{"formula": "α-cristobalite SiO₂(101) with 4.9 Q³ silanols/nm²", "case": "O atom (in Cl3HMoO2; bonded to O and Mo) of the adsorbed product of the step O-MoCl4* + H2O2 → O-MoCl3(OOH)* + HCl (earlier: MoCl5 binds at O-H and loses Cl as HCl), adsorption density 0.61 nm⁻²", "xc": "HSE06 ΔSCF on r2SCAN+rVV10 geometries", "remark": "its lab check passed, but had no case like this; the product may have lower forms; less sure, as electrons probably drifted into a level that the hole pulls down", "BE(O 1s) relative to E_vac of the surface prior to adsorption (single-line experimental calibration) [eV]": 539.32, "O 1s chemical shift referenced to the substrate's own O 1s line [eV]": 1.37}